Simulation summary

single W atom adsorbed at an A-type, square-microfaceted step of Pt(111) | r2SCAN+rVV10 (remark: this method missed its lab check on barriers; the adatom is metastable, as it's lower once it enters or rearranges the surface; the slab's magnetism may be an artefact) | step-descent barrier by hopping, from the upper step edge: 1.222 eV | Eex for descent of the step (from the upper edge): 0.017 eV
single Ag adatom at a densely packed step edge of W(110) | r2SCAN+rVV10 (remark: this method missed its lab check on barriers; a lower route may have been missed; the slab's magnetism may be an artefact) | step-descent barrier by hopping, from the upper step edge: 0.387 eV